{"compound": "VNi2Si2", "space_group": "I4/mmm", "method": "DFT (PBEsol)", "density of states within about 0.2 eV of the Fermi energy [states/eV per atom]": 0.567, "spin polarisation in the vicinity of the Fermi level [%]": -11.66, "elastic constant C11 [GPa]": 198.3, "elastic constant C12 [GPa]": 199.2, "elastic constant C13 [GPa]": 152.3, "elastic constant C33 [GPa]": 332.2}
{"compound": "Li2BeSiTe4", "space_group": "Fmm2", "method": "DFT (PBEsol)", "ρ [g/cc]": 4.383, "mean nearest-neighbour (NN) spacing [angstrom]": 2.534}
{"compound": "CaCu2O3", "space_group": "Cmmm", "method": "BEEF-vdW", "remark": "doubtful: it includes the strain energy of another functional's geometry", "enthalpy of formation [eV atom⁻¹]": -1.37}
{"compound": "Ba2HfNbO6", "space_group": "Fm-3m", "system": "+2% biaxial strain in the (111) plane", "method": "PET-OMAD-S (machine-learned potential)", "mean atomic volume [Å³ per atom]": 14.3}
{"compound": "Sr2NiO2Br2", "space_group": "I4/mmm", "system": "opposite spins on successive (110) layers", "method": "rev-vdW-DF2", "mean atomic volume [Å³ per atom]": 19.6}
{"compound": "Ti4N5", "space_group": "I4/m", "system": "applied [110]–[001] shear of +5.4%", "method": "LAK", "reflectance R at λ = 589 nm [%]": 38.00, "refractive index at 589 nm": 3.719, "extinction coefficient k at 589 nm": 1.313, "refractive index at 193 nm": 2.196, "extinction coefficient k at 193 nm": 1.895}
{"compound": "Al3B5N8", "space_group": "P-6m2", "method": "r²SCAN+D3(BJ)", "remark": "doubtful", "computed minimum vertical band gap [eV]": 3.146}
{"compound": "Ir5CoNi2", "space_group": "I4/mmm", "method": "PET-OMat-S (machine-learned potential)", "enthalpy of formation [eV atom⁻¹]": 0.07}
{"compound": "MnIr3Al2", "space_group": "P-3m1", "system": "at 20 GPa", "method": "vdW-DF-C09", "density of states within about 0.2 eV of the Fermi energy [states/eV per atom]": 0.324, "spin polarisation in the vicinity of the Fermi level [%]": 97.53, "maximum local spin moment [Bohr magnetons]": 3.335}
{"compound": "Cs2YScO4", "space_group": "P-3m1", "method": "hybrid DFT (HSE06)", "computed E_gap [eV]": 3.99}
{"compound": "EuHCl", "space_group": "P4/nmm", "system": "+1% uniaxial strain along [110]", "method": "DFT (r2SCAN)", "magnetization M [Bohr magnetons per atom]": 2.33}
{"compound": "Pd2NiIn", "space_group": "P4/mmm", "method": "DFT (r2SCAN)", "density of states within about 0.2 eV of the Fermi energy [states/eV per atom]": 0.700, "Fermi-surface average of vF [10⁵ m/s]": 3.365, "spin polarisation in the vicinity of the Fermi level [%]": -68.38, "Voigt–Reuss–Hill shear modulus [GPa]": 57.47, "aggregate Young's modulus Y (VRH) [GPa]": 154.1, "elastic constant C11 [GPa]": 210.4}